Task: estimate the DFT (LDA) result for Sr2CdO3 in I4/mmm (remark: doubtful: it includes the strain energy of another functional's geometry).
Answer: formation energy per atom -2.42 eV atom⁻¹

Q: What does DFT (LDA) give for InAl5As3P3 in P3m1?
A: The formation energy per atom is -0.47 eV atom⁻¹.